## SiH3CH3 adsorbed on Si-terminated PtSi(011) (axes b < a < c) precovered with 7.6 F per nm², 1.58 nm² cell
rev-vdW-DF2 results
remark: this method missed its lab check on clean surfaces; the surface itself rearranges; the layer rearranges into a lower form than its reference; it may split as it lands; the layer has a lower arrangement that the search missed; may include a further rebuilding of the surface
binding energy to the surface (negative if bound): -0.49 eV

## gas-phase dissociative electron attachment e⁻ + VCl3(OEt) → VCl2(OEt)⁻ + Cl
CCSD(T)//ωB97X-D3(BJ) results
remark: not checked against measurements; some of this molecule's thresholds have a large triples correction
thermodynamic energy threshold E_thr at 0 K: 1.36 eV

## amorphous In-Ga-Zn oxide (In:Ga:Zn = 5:1:6), O atom (bonded to 1 In, 1 Ga and 1 Zn; 2.95 Å from the defect) at an O vacancy holding two H (charge +2; as one H on metal and a hydroxyl; the missing O was bonded to 4 Zn; nearest metals Zn at 1.9 Å, Zn at 1.9 Å, Zn at 2.0 Å, Zn at 2.0 Å and Ga at 3.6 Å)
r²SCAN results
remark: such values missed their lab check; a learned potential made the glass
C_Q (e²qQ/h) of ¹⁷O: 4.75 MHz
electric field gradient asymmetry parameter: 0.16

## P on Si's site with added H near the interface of SiO2 on Si0.75Ge0.25(001) strained to Si, 3.5 Å into the Si0.75Ge0.25 from interface 1
HISS results
remark: one site in one model; a metastable level in HSE06; the passivant doesn't stay bonded at the defect; the same calculation in HSE06 missed its lab check
+2/+1 CTL relative to the Si0.75Ge0.25 VBM: 0.32 eV
+1/0 CTL relative to the Si0.75Ge0.25 VBM: 0.07 eV